Calculated properties

Crystal	Case	Method	Remark	Result
thermal atomic layer deposition of Mo on the (321) face of molybdenum from bis(η6-ethylbenzene)molybdenum(0) and then N$_{2}$H$_{4}$	doses: 10 Pa for 2 s then 100 Pa for 10 s, with 5 s purges, PhEt: ethylbenzene	a mean-field microkinetic model on RPBE//rev-vdW-DF2 (worse than guessing on published processes)	this model missed its lab check; every site acts as a step edge in the model; the precursor already loosens a ligand as it lands; the model has no sink for the precursor's carbon, so any that stays limits growth; saturation is unsure, as dense layers rebuild the surface; no growth of Mo, with solid Mo2C favoured; that may be false, as this functional puts deposition too far uphill; a gap in growth may be false, as a full layer can jam in the model	net Mo gain per ALD cycle at a substrate temperature of 100 °C 0.00 atoms/nm²
MoSi$_{2}$ growth on Si-terminated h-MoSi$_{2}$(10$\bar{1}$1) by thermal ALD with sequential MoCl$_{4}$ and SiH$_{3}$N(CH$_{3}$)$_{2}$ pulses	doses: 10 Pa for 2 s then 100 Pa for 10 s, with 5 s purges	a mean-field microkinetic model on r2SCAN+rVV10//rev-vdW-DF2 (worse than guessing on published processes)	this model missed its lab check; some by-products' volatility is assumed; saturation is unsure, as dense layers rebuild the surface; self-limited growth, off the film's composition, with solid C favoured; not yet steady	net Mo gain per ALD cycle at a substrate temperature of 300 °C 2.1 atoms/nm²; net Si gain per ALD cycle at a substrate temperature of 300 °C 1.5 atoms/nm²